DFT results

r²SCAN predicts that CdBaO2 (P4/nmm, #129) has a volumetric mass density of 6.520 g/cm³, an avg. NN distance rNN of 2.281 angstrom, a unit cell dimension a of 4.203 angstrom, a lattice parameter c of 8.125 angstrom and an average distance from the Cd site to its 5 nearest neighbors of 2.239 angstrom.
CHGNet 0.3.0 (machine-learned potential) predicts that HgCuAgGeSe4 (Ama2, #40) (-1.2% strain applied along the [100] axis) has a strain energy per atom of 0.114 meV per atom and a uniaxial tensile stress (negative in compression) of -0.112 GPa.
Experimentally, CuPt7 (Fm-3m) has a = 7.789 Å (kitagohaite, Ca7Ge type, powder XRD) and a density of 19.958 g/cm³ (kitagohaite, Ca7Ge type, calculated from X-ray cell). r²SCAN gives CuPt7 (Fm-3m, #225) a unit cell dimension a of 7.812 angstrom, a volumetric mass density of 19.91 g/cm³, an avg. NN distance rNN of 2.762 angstrom, a shortest Pt–neighbor distance in the first coordination shell of 2.762 angstrom and a maximum distance from Pt to its first-shell neighbors of 2.762 angstrom.
PET-MAD-S 1.6 (machine-learned potential) predicts that Sn2HgSr (Cmcm, #63) has a formation energy per atom of -0.39 eV atom⁻¹.